Simulation summary

r2SCAN gives Cs2TaBrI5 (I4mm) a density of electronic states g(E) within roughly 0.4 eV on either side of the Fermi level of 0.759 states/eV per atom.

PBEsol gives the Zn_Al defect (site 1 of 3) in InAl5 (P4/mmm) (sublattice concentration 1/20) (remark: doubtful: the k-mesh, or the interpolation on it, may be too coarse) a density of electronic states g(E) within roughly 0.4 eV on either side of the Fermi level of 0.385 states/eV per atom.

r2SCAN+SOC gives the Ga_Si defect in W2Mo4C5Si (P3m1) (sublattice concentration 1/4) a density of electronic states g(E) within roughly 0.4 eV on either side of the Fermi level of 0.342 states/eV per atom.

HSE06 predicts that Cu substituting for Pd in SrPdGe3 (I4mm) (1 in 5) has a density of electronic states g(E) within roughly 0.4 eV on either side of the Fermi level of 0.273 states/eV per atom.

r2SCAN gives AuCuSi (F-43m) (remark: doubtful) a density of electronic states g(E) within roughly 0.4 eV on either side of the Fermi level of 0.376 states/eV per atom.

PBEsol predicts that the Fe_Zr^0 defect in ZrFe (Pm-3m) (periodic cell with 32 atoms) has a density of electronic states g(E) within roughly 0.4 eV on either side of the Fermi level of 0.671 states/eV per atom, a spin polarization around the Fermi energy of 8.67 %, a total magnetic moment per cell of 5.928 μ_B and a max. atomic spin moment m_s of 2.954 μ_B.

LDA gives the Y_Ta defect in Ta (Im-3m) (6.25% Y doping) a density of electronic states g(E) within roughly 0.4 eV on either side of the Fermi level of 1.307 states/eV per atom.

HSE06 predicts that the As_Zr^0 defect in ZrTiAs2 (R3m) (periodic cell with 28 atoms) has a density of electronic states g(E) within roughly 0.4 eV on either side of the Fermi level of 0.243 states/eV per atom.

r2SCAN-L predicts that TiVGe (I4/mmm) has a density of electronic states g(E) within roughly 0.4 eV on either side of the Fermi level of 0.649 states/eV per atom.

r2SCAN gives substitutional vanadium on the Mn site in MnAl12 (Im-3) (sublattice concentration 1/4) a density of electronic states g(E) within roughly 0.4 eV on either side of the Fermi level of 0.320 states/eV per atom.

r2SCAN gives the N_i^0 defect in Hf2MoN3 (P-6m2) (periodic cell with 48 atoms) a density of electronic states g(E) within roughly 0.4 eV on either side of the Fermi level of 0.349 states/eV per atom.

r2SCAN-L gives Mo2CrPtN (P4/mmm) (remark: doubtful) a density of electronic states g(E) within roughly 0.4 eV on either side of the Fermi level of 0.839 states/eV per atom, a spin polarization around the Fermi energy of 0.35 % and a max. atomic spin moment m_s of 2.060 μ_B.

r2SCAN gives Ga substituting for Pt in L12 Pt3In (Pm-3m) (1 in 24) a density of electronic states g(E) within roughly 0.4 eV on either side of the Fermi level of 0.530 states/eV per atom.

r2SCAN predicts that the Pd_Pt defect (next to 1 Al, 7 Pt and 4 Zn) in Pt5Zn2Al (Pbam) (sublattice concentration 1/20) has a density of electronic states g(E) within roughly 0.4 eV on either side of the Fermi level of 0.349 states/eV per atom.

PBEsol gives In substituting for Al (site 1 of 3) in Pt2NiAl3 (R3m) (1 in 12) a density of electronic states g(E) within roughly 0.4 eV on either side of the Fermi level of 0.522 states/eV per atom.

PBEsol predicts that Mn substituting for Ni in Y2PtNiC (P4/mmm) (1 in 6) has a density of electronic states g(E) within roughly 0.4 eV on either side of the Fermi level of 0.525 states/eV per atom, a spin polarization around the Fermi energy of -4.98 %, a total magnetic moment per cell of 0.978 μ_B and a max. atomic spin moment m_s of 1.020 μ_B.

PBEsol gives EuZn2 (Imma) (remark: doubtful) a density of electronic states g(E) within roughly 0.4 eV on either side of the Fermi level of 1.976 states/eV per atom.

r2SCAN+D4 predicts that a neutral La interstitial in LaAu6Si2 (P4/mmm) (36-atom cell) has a density of electronic states g(E) within roughly 0.4 eV on either side of the Fermi level of 0.338 states/eV per atom.

HSE06 predicts that the V_Co^0 defect (site 2 of 2) in MoCo6Al (P-6m2) (periodic cell with 24 atoms) has a density of electronic states g(E) within roughly 0.4 eV on either side of the Fermi level of 0.340 states/eV per atom, a spin polarization around the Fermi energy of 6.31 %, a total magnetic moment per cell of 26.28 μ_B and a max. atomic spin moment m_s of 1.865 μ_B.

BEEF-vdW gives WCo2Ni (P4/mmm) a density of electronic states g(E) within roughly 0.4 eV on either side of the Fermi level of 0.860 states/eV per atom.

HSE06 gives NpB2 (P6/mmm) a density of electronic states g(E) within roughly 0.4 eV on either side of the Fermi level of 0.462 states/eV per atom and a max. atomic spin moment m_s of 2.761 μ_B.

HSE06 predicts that the H_i^0 defect in ScCoH3 (Cmcm) (periodic cell with 40 atoms) has a density of electronic states g(E) within roughly 0.4 eV on either side of the Fermi level of 0.095 states/eV per atom, a spin polarization around the Fermi energy of 94.98 %, a total magnetic moment per cell of 9 μ_B and a max. atomic spin moment m_s of 1.221 μ_B.

HSE06 predicts that the V_Sb^0 defect (site 1 of 2) in Y4Sb3S (Cmmm) (periodic cell with 32 atoms) has a density of electronic states g(E) within roughly 0.4 eV on either side of the Fermi level of 0.296 states/eV per atom.

r2SCAN predicts that the Pd_Cu defect in Ti3Ru2Cu (P4/mmm) (sublattice concentration 1/4) has a density of electronic states g(E) within roughly 0.4 eV on either side of the Fermi level of 0.618 states/eV per atom.

r2SCAN predicts that the V_B^0 defect (4-fold site) in IrB3 (P63/mmc) (periodic cell with 32 atoms) has a density of electronic states g(E) within roughly 0.4 eV on either side of the Fermi level of 0.414 states/eV per atom.

r2SCAN gives Y substituting for V (12-fold site) in V5Se4 (I4/m) (1 in 15) a density of electronic states g(E) within roughly 0.4 eV on either side of the Fermi level of 0.738 states/eV per atom.

rVV10 gives the V_Se^0 defect (site 2 of 5) in Hf3Sn2Se5Te5 (P1) (periodic cell with 30 atoms) a density of electronic states g(E) within roughly 0.4 eV on either side of the Fermi level of 0.324 states/eV per atom.

r2SCAN predicts that the V_In^0 defect (8-fold site) in Y3ScIn4 (P4/mmm) (periodic cell with 32 atoms) has a density of electronic states g(E) within roughly 0.4 eV on either side of the Fermi level of 0.622 states/eV per atom.

HSE06 predicts that ZrCuGa (Pnma) has a density of electronic states g(E) within roughly 0.4 eV on either side of the Fermi level of 0.511 states/eV per atom.

LDA gives Hg substituting for Ga in MnGaGe (P4/nmm) (1 in 8) a density of electronic states g(E) within roughly 0.4 eV on either side of the Fermi level of 0.708 states/eV per atom, a spin polarization around the Fermi energy of -17.37 %, a total magnetic moment per cell of 17.3 μ_B and a max. atomic spin moment m_s of 2.322 μ_B.

BEEF-vdW gives Ba2Ag4BiAs3 (P-4m2) (remark: doubtful) a density of electronic states g(E) within roughly 0.4 eV on either side of the Fermi level of 0.291 states/eV per atom.

r2SCAN gives the Ni_Pt^0 defect in PtNi2Cu3 (Cm) (periodic cell with 36 atoms) (remark: doubtful: the cells may be in different spin or electronic states, so their differences needn't come from the stated change) a density of electronic states g(E) within roughly 0.4 eV on either side of the Fermi level of 0.815 states/eV per atom and a total magnetic moment per cell of 7.089 μ_B.